Computed values

formula & system & method & remark & binding energy (positive if bound) relative to interstitial H 5.4 Å into the amorphous HfO$_{2}$, Fermi level at mid-gap of amorphous In$_{2}$O$_{3}$ [eV] \\
\hline
an O vacancy with added H near the interface of amorphous HfO2 on amorphous In2O3 & 2.0 Å into the amorphous HfO2 from interface 1 & HSE06 & one site in one model; includes a wider rearrangement of the stack; a lower structure may be missing; the passivant doesn't stay bonded at the defect; binding against interstitial H probably comes from the glass's unlike sites, not an attraction; not checked against measurements & 0.31 \\